Computed values

AgAlOSe in Pmm2, at 1 GPa by r²SCAN+D3(BJ) (remark: doubtful) -> density of states within about 0.2 eV of the Fermi energy 0.126 states/eV per atom
Re3FeSi4 in No. 146 by optB88-vdW -> density of states within about 0.2 eV of the Fermi energy 0.583 states/eV per atom
TeMoO6 in No. 123 by PBE (remark: doubtful: the average over energy may be far from the value at the Fermi level itself, and can even change the other way) -> density of states within about 0.2 eV of the Fermi energy 0.125 states/eV per atom
NbMoN2 in Imm2 by PBEsol -> density of states within about 0.2 eV of the Fermi energy 0.359 states/eV per atom
FeCoPtNi in No. 25 by r2SCAN -> density of states within about 0.2 eV of the Fermi energy 0.819 states/eV per atom, average v_F 3.198 10⁵ m/s, spin polarization near the Fermi level -63.95 %, largest local magnetic moment (spin contribution) 3.030 Bohr magnetons
ZrW2MoN4 in P3m1 by LDA -> density of states within about 0.2 eV of the Fermi energy 0.372 states/eV per atom
Mn4HgPb in No. 187, +2.4% (10-10) biaxial strain, out-of-plane dimension fixed by LDA -> density of states within about 0.2 eV of the Fermi energy 0.991 states/eV per atom, spin polarization near the Fermi level 16.93 %, largest local magnetic moment (spin contribution) 3.296 Bohr magnetons
Ag2PbSnS4 in No. 12 by PBE+D3 -> density of states within about 0.2 eV of the Fermi energy 0.216 states/eV per atom